Computed values

SrMgCr2O8 in P-3m1 by DFT-r2SCAN -> in-plane electron effective mass m*ab 5.0 mₑ, me*[001] 10 mₑ
C8H9NO9Zn in P-1 by r²SCAN+rVV10 -> electron m* at 11° relative to [1−10] 4.9 mₑ, electron m* at 14° relative to [110] 33 mₑ
C8H14Cl2N2O2Pd in P-1 by r²SCAN+rVV10 -> me* at 19° from b 8.1 mₑ, electron m* at 20° relative to [11−1] 39 mₑ
GdDyCu2O2S2 in P4mm by DFT-r2SCAN -> in-plane electron effective mass m*ab 0.32 mₑ, me*[001] 0.58 mₑ
Na2Mn(CO3)(PO4) in P21/m by r²SCAN+U -> me* along b 0.80 mₑ, electron effective mass along a direction 7° from [001] 15 mₑ, effective electron mass at 7° to the a* axis 19 mₑ
K2LiCaBr5 in Cmc21 by r²SCAN+rVV10 -> electron effective mass along a 0.45 mₑ, me*[001] 1.0 mₑ, me* along b 12 mₑ
CuHfNS in R-3m by DFT-r2SCAN -> in-plane electron effective mass m*ab 0.63 mₑ, me*[001] 4.6 mₑ
C14H17IO3 in P-1 by r²SCAN+rVV10 -> electron m* at 15° relative to [110] 7.6 mₑ, electron m* at 23° relative to [1−10] 12 mₑ, me* at 12° from the ab-plane normal 24 mₑ
C24H30F8N2O6 in P-1 by r²SCAN+rVV10 -> electron m* at 24° relative to [011] 3.1 mₑ, electron effective mass along a direction 10° from [100] 4.0 mₑ, electron m* at 10° relative to [01−1] 21 mₑ
Cm2O2(CO3) in Cmcm by DFT-r2SCAN -> me* along b 1.3 mₑ, electron effective mass along a 1.4 mₑ, me*[001] 2.0 mₑ
RaCa2In6O12 in P-6 by DFT-r2SCAN -> in-plane electron effective mass m*ab 0.27 mₑ, me*[001] 0.25 mₑ
IrTa(PO4)3 in P1 by DFT-r2SCAN -> electron m* at 17° relative to [01−1] 10 mₑ, effective electron mass at 15° to the a* axis 24 mₑ, electron m* at 11° relative to [011] 48 mₑ